Calculated properties

ordered Sn0.25Si0.25Ge0.5 (110) (Imm2), film thickness: 11.8 Å, termination: H / HSE12 / ionization potential: 4.9 eV